Calculated properties

ωB97X-D3(BJ) gives gaseous WF4(NH2) (name: amidotetrafluorotungsten) an E$_{ZPE}$ of 0.968 eV, a smallest harmonic wavenumber of 144 cm-1 and a highest harmonic vibrational frequency of 3662 cm-1.